Computed values

When RhSi (Pnma, #62) (0.2 at.% Si-rich) is calculated with RPBE + transition-state theory with r²SCAN vibrations (remark: the same calculation in r2SCAN missed its lab check on diffusion in compounds; a lower path may exist), the E_a(Si, ∥ c, 300 °C) for net transport, non-tracer is 1.81 eV, the log10 of the mass-transport (non-tracer) diffusion coefficient of Si along the c axis in cm²/s at 100 °C is -26.6, the log10 of the mass-transport (non-tracer) diffusion coefficient of Si along the c axis in cm²/s at 300 °C is -18.1 and the log10 of the mass-transport (non-tracer) diffusion coefficient of Si along the c axis in cm²/s at 400 °C is -15.8.